First-principles data

Crystal, Symmetry, Theory, TaV2–TaMo2 mixing energy (Fd-3m endmembers as reference) [meV atom⁻¹]
Ta-V-Mo compound Ta2V3Mo, R-3m, RPA@r2SCAN, -91.55